## bare W(110) versus amorphous Si3N4 with 4.3 NH2 and 4.3 NH per nm², initial uptake of AlCl3 after the inhibitor aniline (100 Pa; a layer with a one-molecule gap in each cell wherever it stays), precursor at 10 Pa
transition-state theory on optB88-vdW//r2SCAN+rVV10 (no better than guessing on published processes) results
remark: r2SCAN+rVV10 missed its lab check on sticking probabilities; first steps on ideal surfaces, not a film's selectivity; one patch of a glass that a learned potential made; the slab has a lower form; this approach missed its lab check on selectivity; uptake on Si3N4 may be too high; uptake on W(110) may be too high
log10 of the W(110)/Si₃N₄ uptake rate ratio at 150 °C: 0.0
log10 of the W(110)/Si₃N₄ uptake rate ratio at 250 °C: 0.0
log10 of the W(110)/Si₃N₄ uptake rate ratio at 350 °C: 0.0